Calculated properties

Ca6 O1 Sn2 (P-3m1) / r²SCAN / calculated energy band gap: 0.17 eV
Fe3 Ni2 Pd1 (Cmmm) / HSE06 / calculated energy band gap: 0.00 eV
Mg1 Sb3 Zr5 (P6₃/mcm) / r²SCAN / calculated energy band gap: 0.00 eV
Y2Cu3Ga5 (P-4m2) / r²SCAN / calculated energy band gap: 0.00 eV
C1 Ge2 Sc2 Ti2 (I4/mmm) / r²SCAN / calculated energy band gap: 0.00 eV
Au4Sn2BiSb (I4/mmm) / r²SCAN / calculated energy band gap: 0.00 eV
MnS3O9 (Cc) / HSE06 / calculated energy band gap: 3.25 eV
K3 Np2 O7 (P-1) / r2SCAN+U / calculated energy band gap: 1.57 eV